Calculated properties

Q: What does PBE give for the (112̄0) surface plane of rhombohedral In₄AlN₂Sb₃ [R3m] (t_film = 4.1 Å)?
A: The specific surface energy is 0.1 J m⁻².

Q: What does vdW-DF-cx give for Sb substituting for Se (next to 3 Ga) in TlGaSSe [P3m1] (1 in 8)?
A: The calculated E_LUMO − E_HOMO is 0.000 eV.

Q: What does rVV10 give for monoclinic AgBP₂S₆ [C2]?
A: The mean spacing of neighbouring layers is 6.373 Å.

Q: What does LDA give for tetragonal LuNi₂B₂C [I4/mmm]?
A: The density of electronic states g(E) within roughly 0.2 eV on either side of the Fermi level is 0.473 states/eV per atom.

Task: estimate the PBE+D3(BJ) result for an isolated sheet of monoclinic HfSeTe [P2/m] (layer number N = 1).
Answer: cleavage energy 0.5 J m⁻²

Q: What does HSE06@PBE give for an isolated sheet of monoclinic SnGeS₂Se₂ [Cm] (layer number N = 1)?
A: The calculated energy band gap is 1.0 eV.

Q: What does PBEsol give for GeSiN2O [Cm]?
A: The calculated energy band gap is 3.6 eV.

Q: What does PBE give for the (100) surface plane of tetragonal PtNiSi [I4̄m2] (t_film = 7.8 Å)?
A: The electron work function is 5.0 eV.

Q: What does PBE+D3(BJ) give for Cl at the S position (Cl_S) in hexagonal MoVS₂Te₂ [P6̄m2] (doped with 12.5% chlorine)?
A: The lattice constant a is 3.294 Å, the lattice parameter c is 12.89 Å, the mean dopant-site bond length (CN = 3) is 2.525 Å and the per-atom volume change ΔV/V0 is 1.085 %.

Q: What does optB88-vdW give for monoclinic Sn₂GeSiO₈ [P2/m]?
A: The mh* (harmonic average over directions) is 1.479 m_0.

Q: What does PBE give for the (110) surface plane of antifluorite Na₂S [Fm3̄m] (t_film = 13.9 Å)?
A: The specific surface energy is 0.4 J m⁻².

Q: What does HSE06@PBE give for monoclinic ordered Ge₀.₄Si₀.₆ [C2/m]?
A: The calculated energy band gap is 1.0 eV.

Q: What does LDA give for a (100)-oriented slab of Ga₂Al₂P₃Cl₃ (~10 Å thick, indexed on the ordered crystal's axes)?
A: The electron affinity χ is 4.5 eV.

Q: What does PBE+D3(BJ) give for the (100) surface of KAlF4 [I-4m2] (11.0 Å film)?
A: The specific surface energy is 0.3 J m⁻².

Q: What does LDA give for In9Ga3Se9Te2S [P31m] (remark: doubtful: it includes the strain energy of another functional's geometry)?
A: The ΔHf is -0.5 eV per atom.

Task: estimate the LDA result for the (100) surface of Sr2Ca2SiGe [Pmn21] (7.4 Å film).
Answer: E_vac − E_VBM 3.2 eV

Task: estimate the PBEsol result for CuPt-ordered In₀.₅Al₀.₅P [R3m].
Answer: ΔHf -0.4 eV per atom

Task: estimate the PET-MAD-S 1.6 (machine-learned potential) result for orthorhombic Hf₃Nb₅C₇N [Amm2].
Answer: ΔHf -1.0 eV per atom

Task: estimate the rVV10 result for the (11-20) surface of In5P2As3 [R3m] (8.6 Å film).
Answer: electron affinity χ 4.3 eV

Task: estimate the PBEsol result for the (110) surface plane of orthorhombic Si₃C [Imm2] (t_film = 12.9 Å).
Answer: electron work function 4.5 eV

Task: estimate the HSE06 result for the (010) surface of LuScAlN3 [Imm2] (9.0 Å film).
Answer: calculated smallest valence-to-conduction band gap at the same k-point 1.819 eV

Task: estimate the PBEsol result for monoclinic Cd₂ZnO₃ [C2/m].
Answer: calculated density 7.826 g/cm^3, avg. NN distance rNN 2.169 Å, lattice constant a 10.09 Å, unit cell dimension b 4.619 Å, lattice parameter c 6.478 Å and angle between the a and c axes of the conventional cell 108.1 deg

Q: What does r²SCAN give for the (010) surface plane of orthorhombic Cu₂GeSe₃ [Imm2] (t_film = 17.8 Å)?
A: The electron work function is 4.9 eV.

Task: estimate the r²SCAN result for the (110) surface plane of monoclinic Ni₃In₂Bi₂ [C2/m] (t_film = 7.9 Å).
Answer: electron work function 4.2 eV

Q: What does LDA give for the (110) surface of beta1-Cu3Al [Fm-3m] (4.1 Å film)?
A: The density of electronic states g(E) within roughly 0.2 eV on either side of the Fermi level is 0.410 states/eV per atom.

Task: estimate the PW91 result for a (010)-oriented slab of ordered Cs₀.₅Rb₀.₅ (~13 Å thick, indexed on the ordered crystal's axes).
Answer: density of electronic states g(E) within roughly 0.2 eV on either side of the Fermi level 1.046 states/eV per atom

Task: estimate the HSE06@PBE result for an isolated sheet of monoclinic HfPtS₄ [P2/m] (2 monolayers) (remark: doubtful: the cells may differ in a second way, such as a distortion that only some of them made, so their differences needn't come from the stated change).
Answer: E_vac − E_VBM 6.6 eV

Task: estimate the HSE06@PBE result for neutral S on the Te site (STe) in a sheet of WSTe (36-atom host supercell) (remark: doubtful).
Answer: electron affinity χ 2.9 eV

Q: What does rev-vdW-DF2 give for rhombohedral GeSb₂Se₂Te₂ [R3m]?
A: The calculated smallest valence-to-conduction band gap at the same k-point is 0.236 eV.

Task: estimate the LAK result for Bi at the Ti position (BiTi) in tetragonal ordered Zr₀.₅Ti₀.₅O₂ [I4̄m2] (-1% biaxial strain in the (001) plane, 1/5 doping).
Answer: net spin magnetization integrated over the cell 1 μB and largest atomic spin magnetic moment 0.175 μB

Task: estimate the PBEsol result for the (001) surface plane of orthorhombic PtGe₂ [Pnnm] (t_film = 4.4 Å).
Answer: density of electronic states g(E) within roughly 0.2 eV on either side of the Fermi level 0.476 states/eV per atom

Task: estimate the PBE+D3(BJ) result for trigonal ordered GaSe₀.₅S₀.₅ [P3m1].
Answer: average volume per atom 23 A^3/atom